Computed values

Calculations on a surface N atom (bonded to 3 Ti; accepting an H bond from N; 0.1 Å below the adsorbate-free surface's top heavy atom) beside reacted NH2 (turned into NH3 (with H from the slab, with no bond to the surface)) on TiN(111) with a full NH adlayer extending the nitrogen sublattice (surface coverage 1.08 nm⁻²) with r2SCAN+rVV10 (remark: an idealized termination; other products may be lower) yield a minimum bond distance r_min(N–Ti) of 1.91 angstrom, a longest N–Ti bond length of 1.93 angstrom and an acceptor···H separation in the H bond accepted from N–H of 2.08 angstrom.